DFT results

G0W0@HSE06, with spin-orbit coupling where it matters, at 300 K run on Zn2Sc3SbS8 (#166), start: HSE06, carriers: holes finished: m*_DOS (holes, G0W0) = 3.56 m₀
r2SCAN+rVV10 run on TaC (#194) finished: formation energy per atom = -0.69 eV atom⁻¹ [measured: TaC (Fm-3m): formation enthalpy = -35 kcal/mol (298 K)]